At the DFT-r2SCAN level, AlCuPt₂ (space group P2/m, #10) (under uniaxial strain of -1% in the [001] direction) shows a density of states within about 0.2 eV of the Fermi level of 0.466 states/eV per atom, a mean Fermi velocity of 5.291 10⁵ m/s, an energy relative to the unstrained cell of 0.638 meV/atom and a uniaxial stress, positive in tension of -1.109 GPa.
According to DFT-HSE06, In₂AuTi (space group P4/mmm, #123) has a density of states within about 0.2 eV of the Fermi level of 0.407 states/eV per atom and a mean Fermi velocity of 6.140 10⁵ m/s.